First-principles data

Calculations on Co₄V₃TiSi₄ [#6] with DFT (PBEsol) yield a formation energy per atom of -0.7 eV atom⁻¹. Calculations on Hg4SeTe2S [Pm] with DFT (PBEsol) yield a formation energy per atom of -0.2 eV atom⁻¹.